DFT results

With r2SCAN, we obtain for Ga2Si2O7 (space group C2/m) a magnetization M of 0.00 Bohr magnetons per atom.
With r2SCAN+D4, we obtain for tetragonal LiCeNSe (space group P4/nmm) a computed Eg (direct) of 1.33 eV.
With r2SCAN, we obtain for cadmium tin phosphide chalcopyrite (gap: HSE06, wavelength: 589, thickness: 500) a computed EP at the smallest direct gap of 3.85 eV.
Calculations on tetragonal ordered SrIn2.5Al0.5 (space group P4/mmm) (wavelength: 532, thickness: 10) with PBEsol, from the optical spectrum yield a ħω_p (Drude) of 6.19 eV.
Calculations on orthorhombic ordered In0.5Al0.5PS4 (space group P222) with the Bethe-Salpeter equation (on r2SCAN's bands) yield a total oscillator strength of the lowest bright exciton of 0.22 per nm³, a ΔEST of 325.0 meV, an oscillator strength of the first bright exciton along its strongest polarization direction of 0.7 per nm³, a BSE binding energy of the lowest singlet exciton of 0.905 eV and an energy of the first bright exciton relative to the lowest singlet exciton of 204 meV.
With r2SCAN+rVV10 with independent particles and HSE06's gap, at long wavelengths, we obtain for monoclinic WOSCl (space group C2) (gap: HSE06, wavelength: 589, thickness: 500) a n(0) (IPA) of 2.56 and a zero-frequency birefringence at the independent-particle level of 0.234.
With r2SCAN, we obtain for tetragonal Ba2SrSn2O7 (space group I4/mmm) a V/N of 15.1 Å³ per atom.
Calculations on monoclinic lanthanum oxysulfate (La2O2(SO4)) (space group C2/c) with r2SCAN+D4 yield an enthalpy of formation of -3.01 eV per atom.
Calculations on monoclinic PmTaO4 (space group C2/c) with HSE06 (remark: 4f levels left out) yield a computed Eg (direct) of 5.89 eV.
With phonons alone in r2SCAN, at 300 K, we obtain for hexagonal CaGa2 (space group P6_3/mmc) a r2SCAN electron mean free path at room temperature of 32.0 nm.
Calculations on LiCuS (space group Cmcm) with r2SCAN yield a high-frequency dielectric constant of 7.37.
With r2SCAN, we obtain for rhombohedral KScS2 (space group R-3m) (remark: without LO-TO splitting) an ω_max(Γ) of 336 cm^-1.
Calculations on K2TlClF4 (space group P4/mmm) with r2SCAN yield a magnetization M of 0.00 Bohr magnetons per atom.
Calculations on Na2LiBi (space group Fm-3m) (temperature: 300) with PET-OMAD, anharmonic (SCPH) (on a structure that the potential relaxed and DFT didn't) yield a lowest static mode wavenumber in the superlattice at room temperature from SCPH using a machine-learned force field of -21 cm^-1, a lowest static phonon frequency among unit-cell-doubling modes at room temperature from SCPH using a machine-learning interatomic potential of -21 cm^-1, a static-limit frequency of the softest q = 0 optical phonon (if polar) at room temperature from SCPH with a machine-learned force field of 93 cm^-1, an anharmonicity metric σA (MLFF-based SCPH, T = 300 K) of 0.58 and a dynamical stabilization temperature (SCPH, machine-learned potential) of 830 K.
With anisotropic Eliashberg theory in r2SCAN, we obtain for TiNb2 (space group C2/m) a Tc within anisotropic Migdal-Eliashberg theory at the r2SCAN level of 13.5 K. In the lab, TiNb2 (Im-3m) shows a superconducting temperature of 9.3 K.
With PBE0, we obtain for CsSrCl3 (space group Pnma) a PBE0 band gap of 7.50 eV.
With r2SCAN+D3, we obtain for orthorhombic sodium amide (NaNH2) (space group Amm2) an enthalpy of formation of -0.41 eV per atom. Measurements on NaNH2 (rhombic, Fddd) find a formation enthalpy of -124 kJ/mol, or -0.321 eV/atom (298 K).
With GW (G0W0@r2SCAN), we obtain for rhombohedral Li4AlH3O2 (space group R-3m) (start: r²SCAN) a computed Eg of 6.23 eV.
With r2SCAN+rVV10, we obtain for monoclinic mercurous tungstate (Hg2WO4) (space group C2/c) a mh* along the heaviest direction of 1.17 m0, a vertical energy spacing from the valence band edge to the next band below of 1.00 eV, a minimum CB to CB+1 separation ΔE_min around the CBM of 0.04 eV, a closest approach in energy of the top valence band to the next lower band around the VBM of 0.79 eV, an energy of the lowest opposite-spin conduction state above the conduction band minimum of 0.00 eV and an energy separation between the VBM and the opposite-spin valence band edge of 0.00 eV.
With phonons alone in r2SCAN, at 300 K, we obtain for SrAuIn2 (space group Cmcm) a r2SCAN electron mean free path at room temperature of 11.3 nm.
Calculations on trigonal Ag3O (space group P-31m) with r2SCAN+rVV10 yield a computed Eg of 0.00 eV.
With r2SCAN, we obtain for tetragonal YRu2Ge2 (space group I4/mmm) a fraction of incident solar radiation absorbed by a flat surface of 50 %, a quasi-static Q_LSPR (−ε1/ε2) at 633 nm of 0.00, a reflectivity at 633 nm of 47 %, a visible light transmittance of a film 10 nm thick of 30 %, a 633 nm reflectivity contrast between light polarizations of 5 points and an average interband ε2 from 800 to 2500 nm of 21.1.
With r2SCAN+D4, we obtain for Hg2SbF7 (space group P2/m) a density of 6.16 g/cm^3 and an E_hull (compound itself excluded from the hull) of 8 meV atom⁻¹.
Calculations on Tc2ZnSi2 (space group I4/mmm) with r2SCAN yield a r2SCAN logarithmically averaged phonon energy ħω_log of 21.1 meV, an intrinsic London penetration depth calculated with r²SCAN of 49 nm, a ξ0 (clean limit, r2SCAN) of 500 nm, a relative width of the superconducting gap distribution on the Fermi surface (r2SCAN functional) of 120 % and a λep⟨(ħω)²⟩ with the r²SCAN functional of 298 meV².